1. Ta2MoCo in P4/mmm: r²SCAN frequency of the lowest Γ-point optical mode (negative values denote imaginary frequencies) 88.27 cm^-1
2. C54 TiSi2, [100] axis strained uniaxially by +2.4%: r²SCAN frequency of the lowest Γ-point optical mode (negative values denote imaginary frequencies) 183.0 cm^-1
3. Au3CuCl4 in I-42m, no. 121: GGA-PBEsol frequency of the lowest Γ-point optical mode (negative values denote imaginary frequencies) -68.88 cm^-1
4. CaAuAgGe2 in I-4m2, no. 119, constrained to the CaAuCuGe2 lattice: r²SCAN frequency of the lowest Γ-point optical mode (negative values denote imaginary frequencies) 56.79 cm^-1
5. NaLiCdO2 in P3m1, no. 156, -3% equibiaxial strain in (11-20): GGA-PBEsol frequency of the lowest Γ-point optical mode (negative values denote imaginary frequencies) 121.0 cm^-1
6. Co2HfSi2 in I4/mmm: PET-OMat-S (machine-learned potential) frequency of the lowest Γ-point optical mode (negative values denote imaginary frequencies) 132.2 cm^-1
7. Cd3Zn2Se2Te3 in Imm2, no. 44, -2% equibiaxial strain in (010): PET-OMat-S (machine-learned potential) frequency of the lowest Γ-point optical mode (negative values denote imaginary frequencies) 29.27 cm^-1
8. AgSc2AsSe2 in I-4m2: GGA-PBEsol frequency of the lowest Γ-point optical mode (negative values denote imaginary frequencies) 19.60 cm^-1, one-third of the trace of the high-frequency dielectric tensor 8.051, directionally averaged long-wavelength refractive index 2.837
9. Ca2SnTe3 in Immm, no. 71: LDA frequency of the lowest Γ-point optical mode (negative values denote imaginary frequencies) 51.87 cm^-1
10. KRhSe2 in P-3m1, on the lattice of KRhS2: MACE-MPA-0 (machine-learned potential) frequency of the lowest Γ-point optical mode (negative values denote imaginary frequencies) 109.0 cm^-1
11. VCu3 in I4/mmm, no. 139, constrained to the VNi3 lattice: GGA-PBEsol frequency of the lowest Γ-point optical mode (negative values denote imaginary frequencies) 216.1 cm^-1
12. GaTaSe4 in P2/c, no. 13, constrained to the InTaSe4 lattice: r²SCAN frequency of the lowest Γ-point optical mode (negative values denote imaginary frequencies) -74.51 cm^-1
13. Ba2SrY in Cmmm, no. 65: GGA-PBEsol frequency of the lowest Γ-point optical mode (negative values denote imaginary frequencies) 21.11 cm^-1
14. Ba2CoAgC in P4/mmm, at 6 GPa: GGA-PBEsol frequency of the lowest Γ-point optical mode (negative values denote imaginary frequencies) -29.57 cm^-1
15. LaYCN2O2 in P3m1, no. 156: LDA frequency of the lowest Γ-point optical mode (negative values denote imaginary frequencies) 106.8 cm^-1
16. CdSnZn2Te4 in C2/m, no. 12: r²SCAN frequency of the lowest Γ-point optical mode (negative values denote imaginary frequencies) 34.15 cm^-1